compound & case & method & remark & Bader charge of the reacting As atom at the transition state [e] & Bader charge of the reacting Ga atom at the transition state [e] & Bader charge of the reacting F atom at the transition state [e] & Bader charge of the reacting H atom at the transition state [e] \\
\hline
bare (110)-oriented In0.5Ga0.5As substrate & etch step HF(g) → F (on 1 Ga) + H (on 1 As) (HF splitting its H-F bond, starting over Ga and As), 1.46 nm² cell & r2SCAN+rVV10 & the alloy is an ordered stand-in; charges from the smooth valence density & -0.64 & 0.93 & -0.74 & 0.31 \\